{"compound": "Ca4BiTe2Br", "space_group": "I4/mmm", "method": "HSE06 hybrid DFT", "formation energy [eV per atom]": -1.65}
{"compound": "In2AsSb", "space_group": "Pmm2", "method": "r2SCAN meta-GGA", "formation energy [eV per atom]": -0.30}
{"compound": "Pd5SnGe", "space_group": "P4/mmm", "method": "DFT (PBEsol)", "formation energy [eV per atom]": -0.56}
{"compound": "Cd4SnSe5", "space_group": "Imm2", "method": "BEEF-vdW", "formation energy [eV per atom]": -0.53}
{"compound": "Ca2Zn2GeSn", "space_group": "P-6m2", "method": "DFT (PBEsol)", "formation energy [eV per atom]": -0.51}
{"compound": "BaPt", "space_group": "R-3m", "method": "HSE06 hybrid DFT", "formation energy [eV per atom]": -0.75}
{"compound": "Cu2HgSnTe4", "space_group": "I-42m", "method": "AM05", "formation energy [eV per atom]": -0.14}
{"compound": "SiSb2Se4", "space_group": "R-3m", "method": "rev-vdW-DF2", "formation energy [eV per atom]": -0.18}
{"compound": "Sr2Pt3Ge", "space_group": "R-3m", "method": "MACE-MPA-0 (machine-learned potential)", "formation energy [eV per atom]": -0.81}
{"compound": "Ta3Sb", "space_group": "Pm-3n", "method": "r²SCAN+D3(BJ)", "formation energy [eV per atom]": -0.19}
{"compound": "Ta2InC", "space_group": "R3m", "method": "r²SCAN+rVV10", "formation energy [eV per atom]": -0.50}
{"compound": "AgCu5", "space_group": "P4/mmm", "method": "optB88-vdW", "formation energy [eV per atom]": 0.05}
{"compound": "WNi4", "space_group": "I4/m", "method": "SCAN", "remark": "doubtful: it includes the strain energy of another functional's geometry", "formation energy [eV per atom]": -0.06}
{"compound": "In4NSb3", "space_group": "P3m1", "method": "SevenNet-0 (machine-learned potential)", "formation energy [eV per atom]": 0.17}
{"compound": "Zr2MoPd", "space_group": "P4/mmm", "method": "MS-PBEl", "formation energy [eV per atom]": -0.43}
{"compound": "Sc3VRu4", "space_group": "P4/mmm", "method": "optB86b-vdW", "formation energy [eV per atom]": -0.51}
{"compound": "BaIn2", "space_group": "Imma", "method": "revTPSS", "remark": "doubtful: it includes the strain energy of another functional's geometry", "formation energy [eV per atom]": -0.51}
{"compound": "AlVO4", "space_group": "Cmcm", "method": "r2SCAN meta-GGA", "formation energy [eV per atom]": -2.84}
{"compound": "NaLuRuH6", "space_group": "F-43m", "method": "DFT (PBEsol)", "formation energy [eV per atom]": -0.53}
{"compound": "Ba3HfTi2O9", "space_group": "P-3m1", "method": "mBEEF", "formation energy [eV per atom]": -3.49}
{"compound": "Cs3SO4F", "space_group": "P-43m", "method": "r2SCAN meta-GGA", "formation energy [eV per atom]": -2.19}
{"compound": "ZnCd3SeTe3", "space_group": "Pmm2", "method": "DFT-LDA", "formation energy [eV per atom]": -0.40}
{"compound": "Ba2SrNBi", "space_group": "P4/mmm", "method": "optPBE-vdW", "formation energy [eV per atom]": -0.92}
{"compound": "CsZn4P2As", "space_group": "P4/mmm", "method": "DFT (PBEsol)", "formation energy [eV per atom]": -0.29}
{"compound": "CoGeSi", "space_group": "P21/m", "method": "DFT (PBEsol)", "formation energy [eV per atom]": -0.29}
{"compound": "Si3C2Ge", "space_group": "I-4m2", "method": "HSE06 hybrid DFT", "formation energy [eV per atom]": 0.19}
{"compound": "Ti2Pt2Ni2InAl", "space_group": "P-4m2", "method": "DFT-LDA", "remark": "doubtful: it includes the strain energy of another functional's geometry", "formation energy [eV per atom]": -0.69}
{"compound": "Co10SiGe", "space_group": "Imm2", "method": "DFT (PBEsol)", "remark": "doubtful: it relaxed to a cell whose proportions differ from the given one's by over 8%", "formation energy [eV per atom]": -0.14}
{"compound": "ZnAlAsTe", "space_group": "R3m", "method": "DFT (PBEsol)", "formation energy [eV per atom]": -0.38}
{"compound": "CuInSn", "space_group": "P42/mmc", "method": "r2SCAN meta-GGA", "formation energy [eV per atom]": -0.01}
{"compound": "NbNiGe", "space_group": "F-43m", "method": "DFT (PBEsol)", "formation energy [eV per atom]": -0.33}
{"compound": "Ba2AgO2I", "space_group": "R-3m", "method": "optPBE-vdW", "formation energy [eV per atom]": -2.12}